Simulation summary

In3GaP2As2 in R3m, Sb substituting for P (site 1 of 4), 1 in 12; PET-OMAD-S (machine-learned potential); substitution energy: 0.52 eV
9R-BaRuO3 in #166, calcium-on-barium substitution (site 2 of 2), sublattice concentration 1/6; DFT-r2SCAN; substitution energy: 0.94 eV
YbRh6P4 in P3, S substituting for P (9-fold site), 1 in 12; DFT-r2SCAN; substitution energy: 1.80 eV
InGa5Al2N8 in #21, oxygen-on-nitrogen substitution (next to 1 Al, 2 Ga and 1 In), sublattice concentration 1/16; MACE-MPA-0 (machine-learned potential); substitution energy: -2.44 eV
TiSn3S6Se2 in #166, chlorine-on-selenium substitution, sublattice concentration 1/4; MACE-MPA-0+D3(BJ) (machine-learned potential); substitution energy: -1.10 eV
MgSc2In in #63, zinc-on-indium substitution, sublattice concentration 1/12; PET-MAD-S 1.6 (machine-learned potential); substitution energy: 0.55 eV
MoO2 in #225, phosphorus-on-oxygen substitution, sublattice concentration 1/32; DFT-HSE06 (remark: doubtful: it includes the strain energy of another functional's geometry); substitution energy: 7.95 eV
LaVOSe2 in #12, manganese-on-vanadium substitution (12-fold site), sublattice concentration 1/6; SOGGA (remark: doubtful: it includes the strain energy of another functional's geometry); substitution energy: 0.79 eV